the 180° domain wall on (21-30) in wurtzite Al0.750Sc0.250N, an IDB* with a kink every 2½ cells, whose step moves those kinks, one random arrangement of 216 sites by r2SCAN+rVV10 (remark: not checked against measurements) -> wall energy 238 mJ/m²
gaseous HfCp2(OMe), name: bis(cyclopentadienyl)(methoxo)hafnium by ωB97X-D3(BJ) -> shortest Hf-C distance (center to ligand) 2.454 Å, longest Hf-C distance (center to ligand) 2.542 Å, Hf-O distance 1.955 Å, Cp-Hf-Cp angle 133 degrees, smallest Cp-Hf-O angle 111 degrees, largest Cp-Hf-O angle 115 degrees
amorphous InGaZnO₄ generated with a cooling rate of 270 K/ps, Ga atom (bonded to 4 O; 3.99 Å from the defect) at an O vacancy (charge 0; the missing O was bonded to 2 In and 2 Zn; nearest metals Zn at 1.7 Å, In at 1.9 Å, In at 2.1 Å, Zn at 2.6 Å and Zn at 3.2 Å) by r²SCAN (remark: such values missed their lab check; a learned potential made the glass) -> quadrupole coupling C_Q of ⁷¹Ga 14.1 MHz, field-gradient asymmetry η 0.45
nickel (111) surface, bare before adsorption, with 14.4 × 10¹⁴ Cl atoms/cm² adsorbed, periodic surface cell, 0.62 nm² in area by r2SCAN+rVV10 (remark: a rebuilt layer, which a real surface needn't reach; its electronic state is in doubt; this method missed its lab check on level shifts) -> work function 5.98 eV, change in work function from the unmodified surface 1.03 eV
substrate-free GeO₂ film (tetragonal rutile, P42/mnm) with (101) orientation and 6 layers of cations, clean film held at +2% biaxial lattice strain by r2SCAN on r2SCAN+rVV10 geometries (remark: not checked against measurements) -> surface energy (mean of both faces, relative to the equally strained crystal) 1.6 J/m2, energy relative to the bulk rutile (P42/mnm) phase without strain 422.4 meV per cation, energy of the equally strained crystal that it was cut from relative to the bulk rutile (P42/mnm) phase without strain 20.7 meV per cation, magnitude of the difference between its faces' vacuum levels 0.00 eV
the gas-phase reaction Al(NEtMe)3 + H2O → Al(NEtMe)2(OH) + HNEtMe by transition-state theory on PBE0-D3(BJ) (remark: not checked against measurements; the saddle lies below the separated products; the reactants first form a complex; the barrier from the reactants' complex may be much higher) -> log10 of the rate per molecule in s⁻¹ under 100 Pa of the co-reactant (300 °C) 6.7, log10 of the rate per molecule in s⁻¹ under 100 Pa of the co-reactant (400 °C) 5.9
amorphous multicomponent oxide with In, Ga and Zn cations in a mole ratio of 1:1:2, O atom (of a hydroxyl; neighbours Zn at 2.03 Å (which has 5 O), Zn at 2.07 Å (4 O), In at 2.48 Å (6 O); H at 0.970 Å; 0.97 Å from the defect) at interstitial H (charge -1; as a hydroxyl; nearest metals Zn at 2.4 Å, Zn at 2.5 Å, Zn at 2.6 Å, In at 2.8 Å and Zn at 3.1 Å) by r2SCAN ΔSCF (remark: a learned potential made the glass; it may ionize in a larger cell; metals trap two of the electrons, and in HSE06 such forms are almost never as stable as charge +1; without the cell's charged background, about 0.2 eV higher per unit of positive charge) -> core-level O 1s binding-energy shift (relative to its element's mean in the defect-free film) 1.11 eV
Ar–Hf pair (neutral atoms, isolated), lowest-energy electronic solution found, vs. two non-interacting atoms by scalar-relativistic Hartree-Fock (remark: not checked against measurements; lacks spin-orbit coupling, which matters here) -> interaction energy (1.6 Å apart) 16.85 eV, interaction energy (1.8 Å apart) 8.513 eV, interaction energy (2 Å apart) 4.412 eV, interaction energy (2.2 Å apart) 2.426 eV, interaction energy (2.4 Å apart) 1.457 eV, interaction energy (2.6 Å apart) 0.955 eV
alpha-quartz SiO2 (P3221), Ge on Si's site next to interstitial H, charge 0, spin 1/2, about C1 symmetry, nucleus: O with 1 Si at 1.62 Å and 1 Ge at 1.76 Å, 1.76 Å from the atom with the most spin by HSE06 (remark: this charge is never the stable one) -> isotropic ¹⁷O hyperfine coupling a -52.8 MHz, axial ¹⁷O hyperfine coupling b (A∥ = a + 2b) -21.3 MHz, quadrupole coupling eQVzz/h of ¹⁷O -5.55 MHz, field-gradient asymmetry η 0.66, net spin on the atom (in its Voronoi cell) 0.119 electrons, net s spin on the atom (in its PAW sphere) 0.007 electrons
OH-terminated amorphous HfO₂ (6.7 OH nm⁻²), HfI4 adsorbed on a full inhibitor layer of aniline (bound by aniline + OH* → C6H6N* + H2O; 4.2 per nm²), less one molecule per cell,, 1.19 nm² of surface per supercell by transition-state theory on ωB97M-V//r2SCAN+rVV10 (remark: not checked against measurements; one patch of a glass that a learned potential made; with estimated vibrations) -> Arrhenius activation energy of molecular desorption (250 °C) 0.80 eV, log10 of the rate constant of molecular desorption in s⁻¹ (150 °C) 8.3, log10 of the rate constant of molecular desorption in s⁻¹ (250 °C) 10.1, log10 of the rate constant of molecular desorption in s⁻¹ (350 °C) 11.3
reaction Al(CH3CH(CH2)CH3)(Cp)* → Al(Cp)* + CH3CH(CH2)CH3* on Al-terminated Al3Ta(110) by harmonic transition-state theory on rev-vdW-DF2 (remark: this method missed its lab check on barriers; an earlier saddle may be higher) -> log10 of the forward rate constant in s⁻¹ (200 °C) 8.4, log10 of the forward rate constant in s⁻¹ (300 °C) 9.2, log10 of the forward rate constant in s⁻¹ (400 °C) 9.8, log10 of the backward rate constant in s⁻¹ (300 °C, per site at unit coverages) 10.2
Al(CH₃)₃ adsorbed on the Al/Rh-terminated RhAl(110) surface by rev-vdW-DF2 (remark: this method missed its lab check on binding energies) -> harmonic free energy of adsorption at 10 Pa (200 °C) -0.10 eV, harmonic free energy of adsorption at 10 Pa (300 °C) 0.17 eV, harmonic free energy of adsorption at 10 Pa (400 °C) 0.44 eV
amorphous-phase In₂O₃, O atom (neighbours In at 2.09 Å (which has 5 O), In at 2.13 Å (6 O), In at 2.13 Å (5 O), In at 2.58 Å (6 O); 2.78 Å from the defect) at an O vacancy holding two H (charge 0; as two H on metals; the missing O was bonded to 4 In; nearest metals In at 2.0 Å, In at 2.2 Å, In at 2.3 Å, In at 2.6 Å and In at 3.7 Å) by LAK on r2SCAN geometries (remark: such values missed their lab check; a learned potential made the glass; the sign means little, as η is near 1) -> quadrupole coupling C_Q of ¹⁷O 3.31 MHz, field-gradient asymmetry η 0.91
Ir(111)-(2×2) with 0.25 ML of O in fcc sites, C atom (in C5MoO5; bonded to O and Mo; C-O 1.14 Å, C-Mo 2.00 Å; one of 2 alike) of reacted Mo(CO)6 (split into C5MoO5 (on Ir and O) and CO (on Ir)), adsorbate coverage of 0.98 per nm² by r2SCAN ΔSCF on r2SCAN+rVV10 geometries (remark: not checked against measurements; other products may be lower) -> core-level C 1s binding-energy shift (relative to C bonded to O and Mo in gaseous hexacarbonylmolybdenum, after adding the adsorbate-free surface's work function) -2.00 eV, initial-state part of the C 1s shift (relative to C bonded to O and Mo in gaseous hexacarbonylmolybdenum, after adding the adsorbate-free surface's work function) 0.41 eV, final-state (screening) part of the C 1s shift (relative to C bonded to O and Mo in gaseous hexacarbonylmolybdenum, after adding the adsorbate-free surface's work function) -2.41 eV
amorphous multicomponent oxide with In, Ga and Zn cations in a mole ratio of 4:2:3, In atom (bonded to 5 O and 1 H; to 5 O without the defect; 2.25 Å from the defect) at an O vacancy holding two H (charge +2; as one H on metal and a hydroxyl; the missing O was bonded to 3 In; nearest metals In at 2.1 Å, In at 2.5 Å, Zn at 2.8 Å, In at 2.9 Å and Zn at 3.4 Å) by LAK on r2SCAN geometries (remark: such values missed their lab check, which had only other elements; a learned potential made the glass) -> quadrupole coupling C_Q of ¹¹⁵In -335 MHz
HgSr (Pm-3m), after r2SCAN structural relaxation by r2SCAN with spin–orbit coupling + Boltzmann transport with a constant mean free path (remark: the same calculation in r2SCAN missed its lab check) -> ordinary weak-field Hall coefficient at 295 K (negative if electron-like) -0.471 ×10⁻¹⁰ m³/C